Simulation summary

Calculations on MoBe12 (I4/mmm) with r2SCAN yield an E_f of -0.1 eV/atom.
With r²SCANh, we obtain for Sr23PdSn4O32 (P2/m) (no spin) an E_f of -2.7 eV/atom.
Calculations on the (10-14) face of Ni15O16 (R-3m) with the study of adsorption in BEEF-vdW (on RPBE's structures) yield a BEEF-vdW ensemble spread of the H* binding energy of 0.22 eV, a BEEF-vdW ensemble spread of the O* binding energy of 0.24 eV and a BEEF-vdW ensemble uncertainty in the adsorption energy difference between H and O of 0.43 eV.
Calculations on Gd3ScO6 (Ia-3) with r2SCAN yield a maximum local magnetic moment of 6.85 Bohr magnetons, a magnetization of 0.00 T and an energy of the lowest non-ferromagnetic order relative to the ferromagnetic state of -5 meV per magnetic atom.
With HSEsol, we obtain for Cs8Sm7YGe8Se32 (P1) (remark: 4f levels left out) a computed fundamental gap including spin–orbit effects of 2.46 eV.
Calculations on PdAu7 (Fm-3m) with r²SCAN+rVV10 yield an atomic volume of 17 Å3/atom.
With G0W0 from r²SCAN, we obtain for ErAlF6 (Fm-3m) (remark: 4f levels left out) a computed G₀W₀ quasiparticle band gap of 12.30 eV.
With r²SCAN+rVV10, we obtain for CuIn2AsSe2 (I-4m2) an atomic volume of 26 Å3/atom.